First-principles data

compound & case & method & remark & integrated IR absorption intensity per cell, polarised along the surface normal [km/mol] \\
\hline
clean AlN(10-10) & band of the bend of NH bonded to three Al (2 modes per cell) at the reacting site after the step N2H4(g) → N2H3* + H* (at two bonded surface atoms (bare Al and bare N)), 1.2 nm² cell & rev-vdW-DF2 & not checked against measurements; the product may have lower forms & 5.9 \\